DFT results

Within HSEsol, FeSi2 (P4/mmm) (-1% uniaxial strain along [001]) is found to have a density of states within about 0.2 eV of the Fermi level of 0.312 states/eV per atom, a mean Fermi velocity of 3.196 10⁵ m/s, an energy relative to the unstrained cell of 1.819 meV/atom and a uniaxial stress, positive in tension of -4.998 GPa. CuIn₂Pd₅ (I4/mmm, No. 139) was studied in WC (remark: doubtful), where its density of states within about 0.2 eV of the Fermi level equals 0.443 states/eV per atom. Al₂As₃B₃Sb₂ (Imm2, No. 44) (at 8 GPa) was studied in r2SCAN meta-GGA (remark: doubtful: the k-mesh, or the interpolation on it, may be too coarse), where its density of states within about 0.2 eV of the Fermi level equals 0.166 states/eV per atom. BMg₂ (R3̄m, No. 166) was studied in OFR2, where its density of states within about 0.2 eV of the Fermi level equals 0.317 states/eV per atom. full-Heusler GeRu₂Ti (+3.6% shear strain between [110] and [001]) was studied in r2SCAN meta-GGA, where its density of states within about 0.2 eV of the Fermi level equals 0.035 states/eV per atom, its energy relative to the unstrained cell equals 6.964 meV/atom and its shear stress equals 4.518 GPa. Within r2SCAN meta-GGA, CdCs₂F₆Na (Fm3̄m, No. 225) (+1.2% biaxial strain in the (001) plane) is found to have a density of states within about 0.2 eV of the Fermi level of 0.869 states/eV per atom, an energy relative to the unstrained cell of 1.107 meV/atom and a mean in-plane stress, positive in tension of 0.813 GPa. Cu₂NiW (Pmmm, No. 47) (on the lattice of WPt2Ni) was studied in HSE06 hybrid DFT, where its density of states within about 0.2 eV of the Fermi level equals 0.551 states/eV per atom and its mean Fermi velocity equals 3.918 10⁵ m/s. Within HSE06 hybrid DFT, PtAg (Pm-3m) is found to have a density of states within about 0.2 eV of the Fermi level of 0.684 states/eV per atom and a mean Fermi velocity of 4.183 10⁵ m/s. Within WC, Ru2RhAl3 (Cmmm) is found to have a density of states within about 0.2 eV of the Fermi level of 0.664 states/eV per atom. Within AM05, AgBTi (Cmcm, No. 63) (+2.4% biaxial strain in the (100) plane, other dimensions held) is found to have a density of states within about 0.2 eV of the Fermi level of 0.462 states/eV per atom. Within rVV10, ordered Hf₀.₅Ti₀.₅SeTe (P3m1, No. 156) is found to have a density of states within about 0.2 eV of the Fermi level of 0.358 states/eV per atom, a shear modulus (Hill average) of 19.04 GPa, a Young's modulus (Hill average) of 47.65 GPa, an elastic constant C11 of 84.60 GPa, an elastic constant C12 of 20.66 GPa and an elastic constant C13 of 14.19 GPa. SrNi3 (R-3m) was studied in HSE06 hybrid DFT (remark: doubtful: the cells may be in different spin or electronic states, so their differences needn't come from the stated change), where its density of states within about 0.2 eV of the Fermi level equals 0.592 states/eV per atom. AgCuO₂ (C2/m, No. 12) was studied in DFT (PBEsol), where its density of states within about 0.2 eV of the Fermi level equals 0.347 states/eV per atom, its mean Fermi velocity equals 2.220 10⁵ m/s, its Drude plasma energy (mean over directions) equals 2.098 eV and its resistivity times mean free path, ρλ (mean over directions) equals 30.26 10⁻¹⁶ Ω m². Within LAK, AlV₅ (P4/mmm, No. 123) is found to have a density of states within about 0.2 eV of the Fermi level of 0.938 states/eV per atom. Ca2Pd (I4/mcm) was studied in BEEF-vdW, where its density of states within about 0.2 eV of the Fermi level equals 0.596 states/eV per atom. Within mBEEF, GePb4C (Cm) is found to have a density of states within about 0.2 eV of the Fermi level of 0.317 states/eV per atom. Within r2SCAN+SOC, Au₃Nb (P6₃/mmc, No. 194) (on the lattice of NbPd3) is found to have a density of states within about 0.2 eV of the Fermi level of 0.999 states/eV per atom. Within HSE06 hybrid DFT, Mo₂Si₄TiW (Pmm2, No. 25) is found to have a density of states within about 0.2 eV of the Fermi level of 0.340 states/eV per atom. CaPdAuZn (R3m) (on the lattice of CaPdCuZn) was studied in SOGGA, where its density of states within about 0.2 eV of the Fermi level equals 0.357 states/eV per atom and its mean Fermi velocity equals 7.719 10⁵ m/s. Ta3W5 (Im-3m) was studied in HSE06 hybrid DFT, where its density of states within about 0.2 eV of the Fermi level equals 0.392 states/eV per atom. Within DFT (PBEsol), GaHfPt₂ (P6₃/mmc, No. 194) is found to have a density of states within about 0.2 eV of the Fermi level of 0.418 states/eV per atom, a shear modulus (Hill average) of 72.36 GPa, a Young's modulus (Hill average) of 194.0 GPa, an elastic constant C11 of 312.7 GPa, an elastic constant C12 of 172.8 GPa and an elastic constant C13 of 128.1 GPa. AuCo₂Zr₂ (Immm, No. 71) was studied in r2SCAN+SOC (remark: doubtful: the cells may be in different spin or electronic states, so their differences needn't come from the stated change), where its density of states within about 0.2 eV of the Fermi level equals 0.550 states/eV per atom. Within SCAN+rVV10, CGa₂NTi₄ (P3̄m1, No. 164) (remark: doubtful: the average over energy may be far from the value at the Fermi level itself, and can even change the other way) is found to have a density of states within about 0.2 eV of the Fermi level of 0.407 states/eV per atom. Within r2SCAN meta-GGA, Hf₂Mo (Cmcm, No. 63) (+2% uniaxial strain along [010], other dimensions held) is found to have a density of states within about 0.2 eV of the Fermi level of 1.093 states/eV per atom.